Q: What does r2SCAN give for trigonal C1 V1 W1 [P3m1]?
A: The B_0 is 286 GPa.

Q: What does r2SCAN give for ThCoAl [Pnma] (no spin)?
A: The B_0 is 103 GPa.

Task: estimate the r2SCAN result for trigonal Hf1 Ni1 S2 [P3m1] (without spin polarization).
Answer: B_0 124 GPa

Q: What does r2SCAN give for NiIn2Sn [P4/nmm] (no spin)?
A: The B_0 is 70 GPa.

Task: estimate the r²SCAN+rVV10 result for hexagonal Ba1 Bi1 Cs1 [P-62m].
Answer: B_0 18 GPa

Q: What does r2SCAN give for orthorhombic As3 Be2 Cs1 Ge1 [Ama2]?
A: The B_0 is 59 GPa.

Task: estimate the PBE result for cubic N1 Ni3 Zn1 [Pm-3m].
Answer: B_0 195 GPa

Task: estimate the PBE result for orthorhombic B2 Ho1 Re1 [Pnma].
Answer: B_0 209 GPa